{"formula": "Bi2Tl2Mn", "sg": "Ibam", "xc": "r2SCAN", "formation energy from the elements [eV/atom]": 0.1}
{"formula": "rock-salt RbH", "sg": "Fm-3m", "xc": "AFQMC on cohesion (with the RPA's size correction)", "cohesive energy from auxiliary-field quantum Monte Carlo [eV/atom]": 1.84, "relative correlation contribution to the cohesive energy [%]": 34, "lab value": "cohesive energy 82.8 kcal/mol (298 K)"}
{"formula": "Cu2Co3La", "sg": "P6/mmm", "xc": "r2SCAN", "site magnetic moment (max.) [μ_B]": 1.72, "μ_0M_s [T]": 0.00, "modulus of the electron spin polarization P(EF) [%]": 0.0, "energy of the lowest non-ferromagnetic order relative to the ferromagnetic state [meV per magnetic atom]": -43}
{"formula": "Rb2U3O10", "sg": "I4/mmm", "xc": "r2SCAN", "volume [Å³/atom]": 15}